{"formula": "BaGa2Al2", "sg": "Imm2", "xc": "r²SCAN+D3(BJ)", "remark": "doubtful: it includes the strain energy of another functional's geometry", "E_f [eV per atom]": -0.39}
{"formula": "Fe2Pt3Co3", "sg": "No. 115", "xc": "PET-OMat-S (machine-learned potential)", "E_f [eV per atom]": -0.14}
{"formula": "Ni2OSe", "sg": "No. 166", "xc": "DFT (PBEsol)", "E_f [eV per atom]": -0.30}
{"formula": "TiMoN2", "sg": "No. 156", "xc": "DFT (PBE)", "remark": "doubtful: it includes the strain energy of another functional's geometry", "E_f [eV per atom]": -0.96}